| Compound | Case | Method | Remark | Result |
|---|---|---|---|---|
| α-quartz SiO2(10-10) with 7.6 vicinal silanols per nm² | etch step (*O)2Si(OH)2 + H2O(g) → (*O)Si(OH)3 + *OH (H2O breaking the Si-O back bond; once the site has reacted with 1 H2O), 1.31 nm² cell | transition-state theory on rev-vdW-DF2//r2SCAN+rVV10 | r2SCAN+rVV10 missed its lab check on barriers; a higher saddle may lie on the way | log10 of the rate of crossing the barrier in s⁻¹ (from the gas at 1 Torr, per free site, 25 °C) -16.8; log10 of the rate of crossing the barrier in s⁻¹ (from the gas at 1 Torr, per free site, 250 °C) -8.9; log10 of the rate of crossing the barrier in s⁻¹ (from the gas at 1 Torr, per free site, 600 °C) -4.6; log10 of the rate constant of crossing the barrier in s⁻¹ (from the adsorbed state, 25 °C) -15.4; log10 of the rate constant of crossing the barrier in s⁻¹ (from the adsorbed state, 250 °C) -3.6; log10 of the rate constant of crossing the barrier in s⁻¹ (from the adsorbed state, 600 °C) 2.7 |
| Ge(111) surface with each topmost Ge atom bonded to one H atom | etch step (*Ge)GeCl3 + HCl(g) → *GeH + GeCl4(g) (HCl breaking the last Ge-Ge back bond), 1.25 nm² cell | transition-state theory on HSE06-D3(BJ)//r2SCAN+rVV10 | r2SCAN+rVV10 missed its lab check on barriers | log10 of the rate of crossing the barrier in s⁻¹ (from the gas at 1 Torr, per free site, 25 °C) -32.5; log10 of the rate of crossing the barrier in s⁻¹ (from the gas at 1 Torr, per free site, 250 °C) -17.4; log10 of the rate of crossing the barrier in s⁻¹ (from the gas at 1 Torr, per free site, 600 °C) -9.2; log10 of the rate constant of crossing the barrier in s⁻¹ (from the adsorbed state, 25 °C) -27.5; log10 of the rate constant of crossing the barrier in s⁻¹ (from the adsorbed state, 250 °C) -10.8; log10 of the rate constant of crossing the barrier in s⁻¹ (from the adsorbed state, 600 °C) -1.9 |
| SnF4 (001) surface | ligand transfer F* + Ga(CH3)3 → CH3* + GaF(CH3)2, which hands CH3 to a top Sn atom (originally bonded to 6 F), 1.65 nm² cell | transition-state theory on RPBE//r2SCAN+rVV10 | r2SCAN+rVV10 missed its lab check on barriers | log10 of the rate of crossing the barrier in s⁻¹ (from the gas at 1 Torr, per free site, 150 °C) -15.7; log10 of the rate of crossing the barrier in s⁻¹ (from the gas at 1 Torr, per free site, 250 °C) -12.9; log10 of the rate of crossing the barrier in s⁻¹ (from the gas at 1 Torr, per free site, 350 °C) -10.9 |
| β-Si3N4(0001) slab with 6.0 NH2 and 6.0 NH surface sites per nm² | reaction N-SiH2Cl* + N → N-SiHCl* + NH (hydrogen abstraction by a radical; following N-H* + SiH2Cl2 → N-SiH2Cl* + HCl; the grafted Si is bonded to one NH of the surface), 1.50 nm² cell | transition-state theory on r2SCAN+rVV10 | not checked against measurements | log10 of the rate of crossing the barrier in s⁻¹ (from the gas at 1 Torr, per free site, 100 °C) 1.7; log10 of the rate of crossing the barrier in s⁻¹ (from the gas at 1 Torr, per free site, 200 °C) 2.4; log10 of the rate of crossing the barrier in s⁻¹ (from the gas at 1 Torr, per free site, 300 °C) 2.8; log10 of the rate of crossing the barrier in s⁻¹ (from the gas at 1 Torr, per free site, 400 °C) 3.1; log10 of the rate constant of crossing the barrier in s⁻¹ (from the adsorbed state, 100 °C) 8.1 |
| β2 phase of the otherwise clean InAs(001)-(2×4) surface | reaction AsH3(g) + Cl* → AsH2* + HCl(g) (exchange with a surface group; the molecule's H atom bonds to the surface group's Cl atom, and the rest of the molecule stays on the surface) at a surface In atom at the trench's edge, a neighbouring As bears H, 2.96 nm² cell | transition-state theory on RPBE//r2SCAN+rVV10 | not checked against measurements; the barrier may be largely the molecule's release from another site | log10 of the rate of crossing the barrier in s⁻¹ (from the gas at 1 Torr, per free site, 400 °C) -8.5; log10 of the rate of crossing the barrier in s⁻¹ (from the gas at 1 Torr, per free site, 550 °C) -6.4; log10 of the rate of crossing the barrier in s⁻¹ (from the gas at 1 Torr, per free site, 700 °C) -4.9 |
| α-Al2O3(0001) fluorinated to 5.1 terminal F and 5.1 bridging F per nm² | etch step *AlF2 + HCl(g) → *AlF2-Cl + H (on 1 O) (HCl splitting its H-Cl bond), 1.37 nm² cell | transition-state theory on RPBE//r2SCAN+rVV10 | not checked against measurements | log10 of the rate of crossing the barrier in s⁻¹ (from the gas at 1 Torr, per free site, 25 °C) -12.5; log10 of the rate of crossing the barrier in s⁻¹ (from the gas at 1 Torr, per free site, 250 °C) -6.1; log10 of the rate of crossing the barrier in s⁻¹ (from the gas at 1 Torr, per free site, 600 °C) -2.6 |
| LaCl3 (10-10) surface | ligand transfer Cl* + H(Me2amd) → Me2amd* + HCl (Me2amd = N,N'-dimethylacetamidinate), which hands Me2amd to a top La atom (originally bonded to 8 Cl), 1.96 nm² cell | transition-state theory on rev-vdW-DF2//r2SCAN+rVV10 | r2SCAN+rVV10 missed its lab check on barriers; a lower path may exist; the products lie above the transition state | log10 of the rate of crossing the barrier in s⁻¹ (from the gas at 1 Torr, per free site, 250 °C) -3.3; log10 of the rate of crossing the barrier in s⁻¹ (from the gas at 1 Torr, per free site, 350 °C) -2.8; log10 of the rate constant of crossing the barrier in s⁻¹ (from the adsorbed state, 150 °C) -5.5; log10 of the rate constant of crossing the barrier in s⁻¹ (from the adsorbed state, 250 °C) -2.0; log10 of the rate constant of crossing the barrier in s⁻¹ (from the adsorbed state, 350 °C) 0.4 |
| Si(111), with one H on each top Si atom | etch step (*Si)SiBr3 + HBr(g) → *SiH + SiBr4(g) (HBr breaking the last Si-Si back bond; once the site has reacted with 2 HBr), 1.15 nm² cell | transition-state theory on HSE06-D3(BJ)//r2SCAN+rVV10 | r2SCAN+rVV10 missed its lab check on barriers | log10 of the rate of crossing the barrier in s⁻¹ (from the gas at 1 Torr, per free site, 25 °C) -17.6; log10 of the rate of crossing the barrier in s⁻¹ (from the gas at 1 Torr, per free site, 250 °C) -8.6; log10 of the rate of crossing the barrier in s⁻¹ (from the gas at 1 Torr, per free site, 600 °C) -3.6; log10 of the rate constant of crossing the barrier in s⁻¹ (from the adsorbed state, 25 °C) -12.2; log10 of the rate constant of crossing the barrier in s⁻¹ (from the adsorbed state, 250 °C) -1.6; log10 of the rate constant of crossing the barrier in s⁻¹ (from the adsorbed state, 600 °C) 4.1 |
| otherwise H-covered Ge(001)-2×1 | reaction SiH2Cl2(g) → SiHCl2* + H* (dissociative adsorption; SiHCl2 goes to the Sn atom and H to the Ge atom) at the two atoms of one dimer (bare Ge and bare Sn), 2.56 nm² cell | transition-state theory on HSE06-D3(BJ)//r2SCAN+rVV10 | r2SCAN+rVV10 missed its lab check on barriers; one fragment hasn't reached its own site; the saddle may be that of another motion | log10 of the rate of crossing the barrier in s⁻¹ (from the gas at 1 Torr, per free site, 300 °C) 1.9; log10 of the rate of crossing the barrier in s⁻¹ (from the gas at 1 Torr, per free site, 400 °C) 1.8; log10 of the rate of crossing the barrier in s⁻¹ (from the gas at 1 Torr, per free site, 500 °C) 1.9; log10 of the rate constant of crossing the barrier in s⁻¹ (from an intermediate, 300 °C) 7.7; log10 of the rate constant of crossing the barrier in s⁻¹ (from an intermediate, 400 °C) 8.5; log10 of the rate constant of crossing the barrier in s⁻¹ (from an intermediate, 500 °C) 9.0 |
| amorphous InGaZnO4 with an areal OH density of 6.9 groups/nm² | reaction O-SiHCl2* + H2O → O-SiHCl(OH)* + HCl (co-reactant's ligand exchange; following O-H* + SiHCl3 → O-SiHCl2* + HCl; the grafted Si is bonded to one O of the surface), 1.16 nm² cell | transition-state theory on r2SCAN+rVV10 | this method missed its lab check on barriers; a higher saddle may lie on the way; a lower path may exist; one patch of a glass that a learned potential made | log10 of the rate of crossing the barrier in s⁻¹ (from the gas at 1 Torr, per free site, 100 °C) -3.8; log10 of the rate of crossing the barrier in s⁻¹ (from the gas at 1 Torr, per free site, 200 °C) -2.8; log10 of the rate of crossing the barrier in s⁻¹ (from the gas at 1 Torr, per free site, 300 °C) -2.2; log10 of the rate of crossing the barrier in s⁻¹ (from the gas at 1 Torr, per free site, 400 °C) -1.7; log10 of the rate constant of crossing the barrier in s⁻¹ (from the adsorbed state, 100 °C) -2.4; log10 of the rate constant of crossing the barrier in s⁻¹ (from the adsorbed state, 200 °C) 0.6 |
| bare GaSb(110) slab | etch step NF3(g) → F (on 1 Ga) + NF2 (on 1 Sb) (NF3 breaking its N-F bond), 1.58 nm² cell | transition-state theory on HSE06-D3(BJ)//r2SCAN+rVV10 | not checked against measurements | log10 of the rate of crossing the barrier in s⁻¹ (from the gas at 1 Torr, per free site, 25 °C) -0.4; log10 of the rate of crossing the barrier in s⁻¹ (from the gas at 1 Torr, per free site, 250 °C) 0.9; log10 of the rate of crossing the barrier in s⁻¹ (from the gas at 1 Torr, per free site, 600 °C) 1.8; log10 of the rate constant of crossing the barrier in s⁻¹ (from the adsorbed state, 25 °C) 7.8; log10 of the rate constant of crossing the barrier in s⁻¹ (from the adsorbed state, 250 °C) 9.7 |
| otherwise clean InSb(110) surface | reaction AsH3(g) + CH3* → AsH2* + CH4(g) (exchange with a surface group; the molecule's H atom bonds to the surface group's C atom, and the rest of the molecule stays on the surface) at a surface In atom, a neighbouring Sb bears H, 1.80 nm² cell | transition-state theory on HSE06-D3(BJ)//r2SCAN+rVV10 | not checked against measurements | log10 of the rate of crossing the barrier in s⁻¹ (from the gas at 1 Torr, per free site, 300 °C) -0.9; log10 of the rate of crossing the barrier in s⁻¹ (from the gas at 1 Torr, per free site, 400 °C) -0.5; log10 of the rate of crossing the barrier in s⁻¹ (from the gas at 1 Torr, per free site, 500 °C) -0.2; log10 of the rate constant of crossing the barrier in s⁻¹ (from the adsorbed state, 300 °C) 3.0; log10 of the rate constant of crossing the barrier in s⁻¹ (from the adsorbed state, 400 °C) 4.2; log10 of the rate constant of crossing the barrier in s⁻¹ (from the adsorbed state, 500 °C) 5.1 |